intermetallic Co₅Ni [P4/mmm] was studied in PBEsol, where its bulk elastic modulus equals 241 GPa.
YCo₂NiB (yttrium cobalt nickel boride) [P4/mmm] was studied in PBEsol, where its average volume per atom equals 12.0 A^3/atom.
Within r²SCAN+SOC, NaEuS₂ (sodium europium sulfide) [R3̄m] is found to have a net magnetization of 1.50 μB per atom.
intermetallic Zr₄Ta₄HgAu₃ [I4mm] was studied in PBEsol, where its bulk elastic modulus equals 158 GPa.